Calculated properties

With GGA-PBE, we obtain for 4H-Ag in P63/mmc (started as P63/mmc) a DOS near E_F (about ±0.2 eV) of 0.275 states/eV per atom and a total energy with respect to the face-centered cubic phase of 3.41 meV/atom.

With DFT-LDA, we obtain for ScZn in #227 (on the lattice of LiZn) a DOS near E_F (about ±0.2 eV) of 1.768 states/eV per atom and a mean Fermi speed of 2.136 10⁵ m/s.

With r²SCAN, we obtain for CsCl-type MgLa a DOS near E_F (about ±0.2 eV) of 1.020 states/eV per atom, a mean Fermi speed of 3.468 10⁵ m/s, a polarization-averaged intraband plasma energy of 3.590 eV and a directionally averaged resistivity–mean free path product of 15.91 10⁻¹⁶ Ω m².

With DFT-LDA, we obtain for Mn2B in #140 a DOS near E_F (about ±0.2 eV) of 0.765 states/eV per atom.

Calculations on rock-salt TiC in #225 (-1.6% biaxial strain in the (001) plane) with GGA-PBE yield a DOS near E_F (about ±0.2 eV) of 0.145 states/eV per atom.

With GGA-PBEsol, we obtain for LiPdAl2 in #225 a DOS near E_F (about ±0.2 eV) of 0.224 states/eV per atom, a mean Fermi speed of 10.73 10⁵ m/s, an isotropic shear modulus μ (Hill approximation) of 61.58 GPa, a Young's modulus (Voigt–Reuss–Hill average) of 156.6 GPa, a C11 of 151.9 GPa and a C12 of 95.29 GPa.

With r²SCAN, we obtain for B2 RuAl in Pm-3m (-3% biaxial strain in the (001) plane, other dimensions held) a DOS near E_F (about ±0.2 eV) of 0.679 states/eV per atom, a mean Fermi speed of 6.279 10⁵ m/s, a polarization-averaged intraband plasma energy of 8.469 eV, a Drude ħω_p (ab-plane component) of 8.450 eV, a Drude plasma frequency for light polarized along c of 8.507 eV and a directionally averaged resistivity–mean free path product of 5.334 10⁻¹⁶ Ω m².

With optB88-vdW, we obtain for AlNbC in R3m a DOS near E_F (about ±0.2 eV) of 0.203 states/eV per atom and a mean Fermi speed of 5.526 10⁵ m/s.

Calculations on TiNbC in P3m1 with r2SCAN+SOC yield a DOS near E_F (about ±0.2 eV) of 0.940 states/eV per atom and a mean Fermi speed of 2.705 10⁵ m/s.

With GGA-PBE, we obtain for AuY in #221 (on the lattice of MgY) a DOS near E_F (about ±0.2 eV) of 0.662 states/eV per atom and a mean Fermi speed of 5.613 10⁵ m/s.

Calculations on MoSi2-type TaNi2 (-1% uniaxial strain along [110]) with GGA-PBE yield a DOS near E_F (about ±0.2 eV) of 0.440 states/eV per atom and a mean Fermi speed of 4.181 10⁵ m/s.

Calculations on BeAu in Pm-3m with GGA-PBEsol yield a DOS near E_F (about ±0.2 eV) of 0.233 states/eV per atom, a mean Fermi speed of 13.18 10⁵ m/s, an isotropic shear modulus μ (Hill approximation) of 53.76 GPa, a Young's modulus (Voigt–Reuss–Hill average) of 145.7 GPa, a C11 of 219.3 GPa and a C12 of 141.8 GPa.